Calculations on ZrY2MgN4 in I-42m with PBE0 yield a bulk modulus of 121 GPa. With LDA, we obtain for RhTiAs in F-43m a bulk modulus of 184 GPa. With PBEsol, we obtain for MoSi2C3 in P63mc a bulk modulus of 225 GPa. Calculations on GaMnV in I4mm with PBEsol yield a bulk modulus of 200 GPa. With PBEsol+D3(BJ), we obtain for Na4Br3F in Pm-3m a bulk modulus of 28 GPa. With SevenNet-0 (machine-learned potential), we obtain for silver tetraiodozincate (Ag2ZnI4) in I-4 a bulk modulus of 12 GPa. Calculations on rhodium trifluoride (RhF3) in R-3c with PBEsol yield a bulk modulus of 64 GPa. Calculations on PdMg2H4 in I4/mmm with HSE06 yield a bulk modulus of 72 GPa. Calculations on Zr3Pd4Bi2As2 in I-42m with PBEsol yield a bulk modulus of 110 GPa. With PBEsol, we obtain for BeCd2ZnSe4 in R3m a bulk modulus of 58 GPa. With PET-OMat-S (machine-learned potential), we obtain for Ga3ZnCa in I-4m2 a bulk modulus of 51 GPa. With PBEsol, we obtain for In4AuAgCa6 in I4/mmm a bulk modulus of 42 GPa. With MACE-MPA-0 (machine-learned potential), we obtain for Ga2Ag3Dy in P6/mmm a bulk modulus of 75 GPa. With AM05, we obtain for CoVSi in F-43m a bulk modulus of 209 GPa. With PBEsol, we obtain for SnGa2Te4 in C2/m a bulk modulus of 27 GPa. Calculations on Ag2RbCl3 in Immm with SevenNet-l3i5 (machine-learned potential) yield a bulk modulus of 24 GPa. Calculations on TaRu2Cu in I-4m2 with MACE-MPA-0 (machine-learned potential) yield a bulk modulus of 229 GPa. Calculations on Na6OSe2 in P-3m1 with SevenNet-l3i5+D3(BJ) (machine-learned potential) yield a bulk modulus of 34 GPa. With PBEsol, we obtain for Ru3AgYb2Si4 in C222 a bulk modulus of 139 GPa. Calculations on Bi3Al2Ga2Sb in C2 with PET-MAD-S 1.6 (machine-learned potential) yield a bulk modulus of 45 GPa. Calculations on Mo4NbTi in P-3m1 with PBEsol yield a bulk modulus of 234 GPa. With PET-OMat-S (machine-learned potential), we obtain for Cd8S6SeTe in R3m a bulk modulus of 49 GPa. With PBEsol, we obtain for TlHIBr in Ima2 a bulk modulus of 15 GPa. With rVV10, we obtain for Al2Sn4O11 in P-1 a bulk modulus of 131 GPa.